Calculations on a B interstitial in sinoite (disilicon dinitride oxide) with r²SCAN yield a distance from the B atom to its nearest neighbour, O (charge +3) of 1.35 Å, a distance from the B atom to its nearest neighbour, O (charge +2) of 1.50 Å, a distance from the B atom to its nearest neighbour, N (charge +1) of 1.41 Å, a distance from the B atom to its nearest neighbour, O (charge 0) of 1.23 Å, a distance from the B atom to its nearest neighbour, O (charge -1) of 1.28 Å and a distance from the B atom to its nearest neighbour, O (charge -2) of 1.40 Å.
Calculations on B incorporated on the Zr sublattice in m-zirconia with r²SCAN (remark: this charge state isn't settled) yield a distance from the B atom to its nearest neighbour, O (charge 0) of 1.37 Å and a displacement of the B atom from the lattice site (charge 0) of 1.30 Å.
Calculations on B incorporated on the Ge sublattice in rutile germanium dioxide with DD-RSH-CAM (remark: this charge state isn't settled) yield a distance from the B atom to its nearest neighbour, O (charge -1) of 1.40 Å and a displacement of the B atom from the lattice site (charge -1) of 1.01 Å.
Calculations on B incorporated on the Al sublattice in α-alumina with r²SCAN yield a distance from the B atom to its nearest neighbour, O (charge +1) of 1.41 Å, a displacement of the B atom from the lattice site (charge +1) of 0.81 Å, a distance from the B atom to its nearest neighbour, O (charge -2) of 1.60 Å and a displacement of the B atom from the lattice site (charge -2) of 1.38 Å.
With r²SCAN, we obtain for B incorporated on the O sublattice in α-gallium oxide (R-3c, rhombohedral) a distance from the B atom to its nearest neighbour, O (charge +5) of 1.44 Å, a displacement of the B atom from the lattice site (charge +5) of 2.29 Å, a distance from the B atom to its nearest neighbour, O (charge +3) of 1.38 Å, a displacement of the B atom from the lattice site (charge +3) of 2.88 Å, a distance from the B atom to its nearest neighbour, O (charge +1) of 1.51 Å and a displacement of the B atom from the lattice site (charge +1) of 2.45 Å.
Calculations on B on In's site in bixbyite In2O3 (Ia-3) (on the 24d site with 6 O neighbours at a mean 2.19 Å) with HSE yield a distance from the B atom to its nearest neighbour, O (charge +4) of 1.38 Å, a displacement of the B atom from the lattice site (charge +4) of 1.06 Å, a distance from the B atom to its nearest neighbour, O (charge +2) of 1.45 Å, a displacement of the B atom from the lattice site (charge +2) of 0.86 Å, a distance from the B atom to its nearest neighbour, O (charge 0) of 1.40 Å and a displacement of the B atom from the lattice site (charge 0) of 1.08 Å.
Calculations on B on Ba's site in tetragonal BaTiO3 (P4mm) with DD-RSH-CAM (remark: the perfect host is probably unstable at 0 K) yield a distance from the B atom to its nearest neighbour, O (charge +1) of 1.37 Å, a displacement of the B atom from the lattice site (charge +1) of 1.73 Å, a distance from the B atom to its nearest neighbour, O (charge 0) of 1.37 Å and a displacement of the B atom from the lattice site (charge 0) of 1.72 Å.
With DD-RSH-CAM, we obtain for a B interstitial in B-tantalum pentoxide a distance from the B atom to its nearest neighbour, O (charge +3) of 1.38 Å, a distance from the B atom to its nearest neighbour, O (charge +2) of 1.36 Å and a distance from the B atom to its nearest neighbour, O (charge +1) of 1.43 Å.
Calculations on B incorporated on the Zn sublattice in B4 zinc oxide with HSE yield a distance from the B atom to its nearest neighbour, O (charge +1) of 1.52 Å and a displacement of the B atom from the lattice site (charge +1) of 0.01 Å.
Calculations on B on Hf's site in monoclinic HfO2 (P21/c) with HSE yield a distance from the B atom to its nearest neighbour, O (charge +3) of 1.39 Å, a displacement of the B atom from the lattice site (charge +3) of 1.26 Å, a distance from the B atom to its nearest neighbour, O (charge -1) of 1.37 Å and a displacement of the B atom from the lattice site (charge -1) of 1.27 Å.
Calculations on B incorporated on the O sublattice in α-beryllium oxide with r²SCAN (remark: this charge state isn't settled) yield a distance from the B atom to its nearest neighbour, O (charge +5) of 1.43 Å, a displacement of the B atom from the lattice site (charge +5) of 2.58 Å, a distance from the B atom to its nearest neighbour, O (charge +3) of 1.46 Å, a displacement of the B atom from the lattice site (charge +3) of 1.03 Å, a distance from the B atom to its nearest neighbour, O (charge +2) of 1.42 Å and a displacement of the B atom from the lattice site (charge +2) of 0.71 Å.
Calculations on interstitial B in HfZrO4 (Cmmm) with DD-RSH-CAM yield a distance from the B atom to its nearest neighbour, O (charge +3) of 1.49 Å, a distance from the B atom to its nearest neighbour, O (charge -3) of 1.55 Å, a distance from the B atom to its nearest neighbour, O (charge -4) of 1.56 Å and a distance from the B atom to its nearest neighbour, O (charge -5) of 1.56 Å.
Calculations on B incorporated on the Hf sublattice in hafnium silicate (HfSiO4) (I4_1/amd, tetragonal) with HSE yield a distance from the B atom to its nearest neighbour, O (charge -1) of 1.37 Å and a displacement of the B atom from the lattice site (charge -1) of 1.41 Å.
With HSE, we obtain for a B interstitial in α-quartz silica a distance from the B atom to its nearest neighbour, O (charge +3) of 1.50 Å, a distance from the B atom to its nearest neighbour, O (charge +1) of 1.30 Å, a distance from the B atom to its nearest neighbour, O (charge -1) of 1.30 Å and a distance from the B atom to its nearest neighbour, O (charge -2) of 1.43 Å.
With HSE, we obtain for B incorporated on the O sublattice in rhombohedral lithium niobate (R3c, rhombohedral) a distance from the B atom to its nearest neighbour, O (charge +5) of 1.48 Å, a displacement of the B atom from the lattice site (charge +5) of 2.24 Å, a distance from the B atom to its nearest neighbour, O (charge +3) of 1.36 Å, a displacement of the B atom from the lattice site (charge +3) of 1.71 Å, a distance from the B atom to its nearest neighbour, O (charge +2) of 1.36 Å and a displacement of the B atom from the lattice site (charge +2) of 1.70 Å.
Calculations on interstitial B in MgO (Fm-3m) with DD-RSH-CAM yield a distance from the B atom to its nearest neighbour, O (charge +3) of 1.47 Å, a distance from the B atom to its nearest neighbour, O (charge 0) of 1.26 Å, a distance from the B atom to its nearest neighbour, O (charge -1) of 1.35 Å, a distance from the B atom to its nearest neighbour, O (charge -2) of 1.43 Å and a distance from the B atom to its nearest neighbour, O (charge -3) of 1.53 Å.